Calculated properties

When a Be dopant on a Ga site ($\mathrm{Be_{Ga}}$) in ordered Ga$_{0.75}$Al$_{0.25}$P [P$\bar{4}$3m] (ordered phase of the alloy) is calculated with r2SCAN with HSE06 band edges (remark: this method missed its lab check), the upper limit of the stable charge-state range is 0.00 e and the lowest stable charge state q is -1 e.

When Cr on Si's site in Si2CN4 [Aea2] is calculated with HSE (remark: this method missed its lab check), the upper limit of the stable charge-state range is 1 e.